[DFT-PBE] BaSrNb₂O₆ [P4/mmm], applied [110]–[001] shear of +6.75%: density of states within about 0.2 eV of the Fermi level = 0.258 states/eV per atom